r2SCAN run on Re3Pt12Co (P4/mmm) finished: atomic volume = 15.0 Å3/atom